Within HSE06, Zr₄Ni₇PdSb₄ (Pm, No. 6) (pair arrangement: intermediate) (remark: doubtful: it includes the strain energy of another functional's geometry) is found to have an interaction energy of the pair (negative for attraction) of -0.036 eV.

Within rev-vdW-DF2, ordered Zr₁.₇₅Ti₀.₂₅Co (C2/m, No. 12) (near pair) (remark: doubtful: it includes the strain energy of another functional's geometry) is found to have an interaction energy of the pair (negative for attraction) of -0.055 eV.

Zn₁₁CdS₂Se₁₀ (P1, No. 1) (pair arrangement: intermediate) was studied in r²SCAN (remark: doubtful: the reference from which the result counts may be unsound), where its interaction energy of the pair (negative for attraction) equals -0.110 eV.

Ca₂In₄O₇N (Cm, No. 8) (near pair) was studied in PBEsol, where its interaction energy of the pair (negative for attraction) equals -1.565 eV.

Al₁₆P₁₀SiAs₅ (Cc, No. 9) (far configuration) was studied in vdW-DF2 (remark: doubtful: it includes the strain energy of another functional's geometry), where its interaction energy of the pair (negative for attraction) equals -0.042 eV.

Rb₃Ag₃SbSe₈ (P1, No. 1) (pair arrangement: intermediate) was studied in HSE12 (remark: doubtful: it includes the strain energy of another functional's geometry), where its interaction energy of the pair (negative for attraction) equals 0.227 eV.

Cd₆Hg₂PS₇ (Imm2, No. 44) (far configuration) was studied in PBEsol (remark: doubtful), where its interaction energy of the pair (negative for attraction) equals -0.505 eV.

SbSe₁₁Cl₆ (P1, No. 1) (pair arrangement: intermediate) was studied in MACE-MPA-0+D3(BJ) (machine-learned potential), where its interaction energy of the pair (negative for attraction) equals 0.483 eV.

Cs₃Ca₃SeI₈ (P1, No. 1) (near pair) was studied in PBEsol (remark: doubtful: the reference from which the result counts may be unsound), where its interaction energy of the pair (negative for attraction) equals -1.643 eV.

Within SevenNet-l3i5 (machine-learned potential), CaPb7Se8 (Fmm2) (close pair) is found to have an interaction energy of the pair (negative for attraction) of -0.018 eV.

In₈BiAs₉ (P1, No. 1) (near pair) was studied in LDA (remark: doubtful: it includes the strain energy of another functional's geometry), where its interaction energy of the pair (negative for attraction) equals -0.001 eV.

Within PET-OMAD-S+D3(BJ) (machine-learned potential), Ga₂Al₅GeSb₈ (C2, No. 5) (pair arrangement: intermediate) is found to have an interaction energy of the pair (negative for attraction) of 0.189 eV.

Mg₅PbGe₆O₁₈ (P1, No. 1) (pair arrangement: intermediate) was studied in PBEsol (remark: doubtful: the reference from which the result counts may be unsound), where its interaction energy of the pair (negative for attraction) equals -1.142 eV.

Cu₄Zn₂Sn₂CSe₇ (Cm, No. 8) (far configuration) was studied in PET-OMAD-S (machine-learned potential), where its interaction energy of the pair (negative for attraction) equals 0.008 eV.

Y₂Pd₆PS₇ (Cm, No. 8) (near pair) was studied in OFR2 (remark: doubtful: it includes the strain energy of another functional's geometry), where its interaction energy of the pair (negative for attraction) equals -0.022 eV.

Ti2TaNbAl10Hg2 (Pmm2) (far pair) was studied in PET-MAD-S 1.6 (machine-learned potential), where its interaction energy of the pair (negative for attraction) equals -0.663 eV.

Within BEEF-vdW, MoPt₇N₁₆ (P1̄, No. 2) (far configuration) (remark: doubtful: it includes the strain energy of another functional's geometry) is found to have an interaction energy of the pair (negative for attraction) of 0.045 eV.

Zn₄Ge₄SiAs₇ (P1, No. 1) (pair arrangement: intermediate) was studied in PBEsol, where its interaction energy of the pair (negative for attraction) equals 0.049 eV.

Within LDA, Rb9BaCu2Sb4 (P1) (middle pair) (remark: doubtful: it includes the strain energy of another functional's geometry) is found to have an interaction energy of the pair (negative for attraction) of -0.466 eV.

Within PBEsol, Ba2ZnSi2SO6 (P1) (middle pair) is found to have an interaction energy of the pair (negative for attraction) of -0.072 eV.

Ta₄B₇P (Cmmm, No. 65) (near pair) was studied in PET-OMat-S (machine-learned potential), where its interaction energy of the pair (negative for attraction) equals -0.103 eV.

Within LDA, Cr₇Ge (Im3̄m, No. 229) (far configuration) (remark: doubtful: it includes the strain energy of another functional's geometry) is found to have an interaction energy of the pair (negative for attraction) of 1.111 eV.

Ti₉Fe₂Au₁₆ (I4/mmm, No. 139) (near pair) was studied in OFR2 (remark: doubtful: it includes the strain energy of another functional's geometry), where its interaction energy of the pair (negative for attraction) equals 0.074 eV.

Within PET-MAD-S 1.6 (machine-learned potential), Sc3Ru3ZnGa8 (R3m) (close pair) is found to have an interaction energy of the pair (negative for attraction) of 0.165 eV.